| formula | system | theory | remark | result |
|---|---|---|---|---|
| bond-breaking step (CH3)3CNH2* → CH3C(CH2)(CH3)NH2* + hydrogen adatom on molybdenum (110) with a preadsorbed CO density of 10.7 nm⁻² | in-plane cell area 1.12 nm² | optB88-vdW//rev-vdW-DF2 | the same calculation in rev-vdW-DF2 missed its lab check on clean surfaces' barriers | activation energy from the adsorbed reactant 1.00 eV |
| the reaction Rh(cod)(Cp)* → Rh(cyclo[CCH2CH2CHCHCH2CH2CH])(Cp)* + H* on Rh(211) precovered with 7.9 NH per nm² | 1.78 nm² cell, cod: 1,5-cyclooctadiene | r2SCAN+rVV10//rev-vdW-DF2 | the same calculation in rev-vdW-DF2 missed its lab check on clean surfaces' barriers; the slab's lower magnetic state isn't used | activation energy from the adsorbed reactant 1.31 eV; TS energy vs. gas-phase reactant 0.02 eV |
| reaction Ti(CH3)Cp2* → TiCp2* + CH3* on Si/Ti-terminated C54-TiSi2(131) (axes a < b < c) | - | r2SCAN+rVV10//rev-vdW-DF2 | the same calculation in rev-vdW-DF2 missed its lab check; an adsorbate's ring lies on the surface, and has nearly left its metal | activation energy from the adsorbed reactant 0.60 eV |
| reaction Ni(dmap)2* → Ni(CH3N(CH3)CH2C(CH3)O)(dmap)* + H* on Al/Ni-terminated NiAl(110) precovered with 12.2 Al per nm² | 1.64 nm² cell, dmap: 1-dimethylamino-2-propoxide | rev-vdW-DF2 | this method missed its lab check on clean surfaces' barriers; only an estimate, as no saddle converged; further bonds break past the saddle | activation energy from the adsorbed reactant 1.46 eV; TS energy vs. gas-phase reactant -0.85 eV |
| reaction acac* → CH3C(CH)O* + CH3CO* on Ir(100) | acac: acetylacetonate | r2SCAN+rVV10//rev-vdW-DF2 | the same calculation in rev-vdW-DF2 missed its lab check | activation energy from the adsorbed reactant 0.40 eV |
| scission of surface-bound CH3CCCHCCHCH into surface-bound CHCHCCHC and CH3C on the Co/Si termination of CoSi2(110) | - | rev-vdW-DF2 | this method missed its lab check | activation energy from the adsorbed reactant 1.07 eV |
| the reaction Al(CH3CH(CH2)CH3)3* → Al(CH3CH(CH2)CH3)2* + CH3CH(CH2)CH3* on Al-terminated θ-CuAl2(001) precovered with 5.5 I per nm² | 1.83 nm² cell | rev-vdW-DF2 | this method missed its lab check on clean surfaces' barriers; it may split as it lands; the surface itself rearranges; the layer rearranges into a higher form than its reference, and a lower one may exist; the search may have missed a lower arrangement of the layer; only an estimate, as no saddle converged | activation energy from the adsorbed reactant 0.81 eV |
| Ru(CO)4(ads) → Ru(CO)3(ads) + CO(ads) on O-covered Ru(0001), initial O coverage 7.9 atoms nm⁻² | in-plane cell area 1.02 nm² | RPBE//rev-vdW-DF2 | a ligand is bound by another atom than usual | activation energy from the adsorbed reactant 0.10 eV |
| Al(N(CH3)2)Br2* -> AlBr2* + N(CH3)2* on D023-ZrAl3(110), Al terminated | - | rev-vdW-DF2 | this method missed its lab check | activation energy from the adsorbed reactant 0.78 eV; TS energy vs. gas-phase reactant -1.99 eV |
| AlClF* → AlCl* + F* on the Al-terminated Ni2Al3(10-11) surface | - | r2SCAN+rVV10//rev-vdW-DF2 | the same calculation in rev-vdW-DF2 missed its lab check | activation energy from the adsorbed reactant 0.33 eV |
| elementary step Si3H8* → SiH3SiHSiH3* + H* on the Si termination of Mo3Si(110) at 5.9 nm⁻² I precoverage | in-plane cell area 1.35 nm² | r2SCAN+rVV10//rev-vdW-DF2 | the same calculation in rev-vdW-DF2 missed its lab check on clean surfaces' barriers; it may split as it lands; the layer rearranges into a higher form than its reference, and a lower one may exist | activation energy from the adsorbed reactant 1.09 eV |
| splitting of surface-bound CH2CH into surface-bound C2H2 and H on the Al/Rh-terminated (110) face of RhAl already carrying 15.8 adsorbed aluminum atoms per square nanometer | in-plane cell area 1.01 nm² | r2SCAN+rVV10//rev-vdW-DF2 | the same calculation in rev-vdW-DF2 missed its lab check on clean surfaces' barriers; the surface itself rearranges | activation energy from the adsorbed reactant 0.90 eV; transition-state energy relative to the separately adsorbed products 0.61 eV |
| reaction Al(N(CH3)2)(hfac)* → Al(hfac)* + N(CH3)2* on Al/Cu-terminated η2-CuAl(001) (axes b < c < a) | hfac: hexafluoroacetylacetonate | r2SCAN+rVV10//rev-vdW-DF2 | the same calculation in rev-vdW-DF2 missed its lab check; the saddle has no imaginary mode on a rigid slab | activation energy from the adsorbed reactant 1.49 eV |
| reaction Sc(Me-amd)3* → Sc(Me-amd)2* + Me-amd* on Sc/Si-terminated ScSi(010) (axes c < a < b) | Me-amd: N,N'-dimethylacetamidinate | rev-vdW-DF2 | this method missed its lab check; DFT didn't follow the whole path | activation energy from the adsorbed reactant 0.88 eV; TS energy vs. gas-phase reactant -3.17 eV |
| reaction Ni(CH2CHCH2)2* → Ni(CH2CHCH2)* + CH2CHCH2* on Ni-terminated δ-Ni2Si(100) (axes b < a < c) precovered with 5.7 Cl per nm² | in-plane cell area 1.05 nm² | RPBE//rev-vdW-DF2 | the saddle has no imaginary mode on a rigid slab; close to its periodic image, so may depend on the cell's size; the reactant is unbound in this method, so this means little | activation energy from the adsorbed reactant 0.69 eV |
| the reaction Ni(Me-amd)* → Ni* + Me-amd* on Si-terminated NiSi2(111) precovered with 5.2 CH3 per nm² | 1.15 nm² cell, Me-amd: N,N'-dimethylacetamidinate | rev-vdW-DF2 | this method missed its lab check on clean surfaces' barriers; the barrier may be too high, as the path starts above the reactants' lowest state; the saddle has no imaginary mode on a rigid slab | activation energy from the adsorbed reactant 1.46 eV; transition-state energy relative to the separately adsorbed products 1.23 eV; difference in gas-referenced transition-state energy between the covered and clean surfaces (covered − clean) 0.62 eV |